Within r2SCAN+rVV10 shifted to the HSE06 gap, C$_{14}$H$_{14}$CuN$_{4}$O$_{6}$ (P$\bar{1}$) is found to have a refractive index at long wavelengths of 1.74, an electronic permittivity of 3.04, a refractive index at 589 nm of 1.80, a birefringence at long wavelengths of 0.270, a birefringence at 589 nm of 0.346 and a Abbe number of 15. LaIrGa2 (P21/m) was studied in r2SCAN meta-GGA, where its unscreened plasma energy of free electrons equals 3.42 eV, its least unscreened plasma energy over polarisations equals 2.99 eV, its lowest plasmon equals 14.08 eV, its sunlight absorbed by an opaque piece equals 43 %, its daylight through a 10 nm film equals 24 % and its width of hyperbolic range equals 0.00 eV.